First-principles data

CdSiO3 (space group P-1)
functional: r2SCAN
crystallographic density Dx: 4.92 g/cm3
E_compound − E_competing phases: -8 meV/atom
E_coh: 5.22 eV atom⁻¹
observed: CdSiO3 (P21/c): density 4.928 g/cm³

Bi6TiF22 (space group P-1)
functional: G0W0 with spin-orbit coupling
theoretical energy band gap: 6.82 eV

Cs3Li2SiAs3(001) slab (space group C2/m)
functional: band alignment in G0W0 (on r²SCAN's bands)
quasiparticle ionisation energy (IE) from G_0W_0: 2.24 eV
electron affinity χ of the lowest-energy surface from G_0W_0: -0.07 eV

Ag3TaO4 (space group C2/c)
functional: r2SCAN
total magnetic moment per atom: 0.00 Bohr magnetons per atom

Sr2Ga (space group Pnma), (100) surface
functional: r2SCAN
r2SCAN molecular adsorption energy of CH4: -0.09 eV

Mg3Sc2Hf3O3N5(111) slab (space group P4/mmm)
functional: r2SCAN
surface formation energy: 1.61 J m-2

Cs8Na4La4H8OF14 (space group Pmm2), (101) surface
functional: r2SCAN
surface formation energy: 0.26 J m-2

PbBi2O4 (space group Cmcm)
functional: optB86b-vdW
total magnetic moment per atom: 0.00 Bohr magnetons per atom

Li2Mo2O7 (space group P-1)
functional: r²SCAN+U+rVV10
K0: 59 GPa

BaSrGe3 (space group Cmcm)
functional: r2SCAN
E_form: -0.61 eV atom⁻¹

HfZr2Se2 (space group I4/mmm)
functional: r²SCAN+rVV10
K0: 71 GPa

Y2AgGa (space group Fm-3m), V_{Ga}^{×} defect, Ga-rich growth conditions
functional: r2SCAN
formation energy E_f: 2.55 eV